When W on Ti's site in rutile TiO2 (space group P42/mnm) (charge 0, spin 1, about Cs symmetry, nucleus: Ti with 6 O at 1.93 to 2.00 Å, 3.56 Å from the atom with the most spin) is calculated with r2SCAN on HSE06 geometries (remark: hardly checked against measurements for such a metal; much of the isotropic part may be the PAW potential's error; the orbital term is left out, and may be large; in a test radical the isotropic part was over 25% off the all-electron value), the A_iso(⁴⁷Ti) is -6.34 MHz.